Ga8BiSb7 (F-43m) was studied in HSE06 with spin-orbit coupling, where its narrowing of HSE06's band gap by spin-orbit coupling equals 0.31 eV.
The (10-1) surface of Na3BiO4 (P2/c) was studied in DFT-r2SCAN, where its ionization potential equals 5.52 eV.
Within r2SCAN+rVV10, ZnSiAsP (I212121) is found to have a shear modulus of 54 GPa and a Young's modulus of 134 GPa.
MgBe2Te3 (Cc) was studied in derived from diffusion Monte Carlo on cohesion (with LDA's fixed nodes) and from the RPA on formation and cohesion (on r2SCAN's orbitals), where its shortfall of the RPA's cohesive energy equals 0.16 eV per atom.
Nb2S (C2/m) was studied in DFT-r2SCAN, where its net moment equals 0.00 μB per atom.
Rb2GeBr6 (Fm-3m) was studied in r2SCAN+rVV10, where its energy of formation equals -1.26 eV per atom.
K3HP2O6F2 (Cc) was studied in diffusion Monte Carlo on cohesion (with LDA's fixed nodes, against r2SCAN), where its correction by diffusion Monte Carlo to the cohesive energy equals 0.00 eV per atom.
La4Ge2Bi (I-42d) was studied in DFT-r2SCAN, where its volume equals 31.4 Å³ per atom.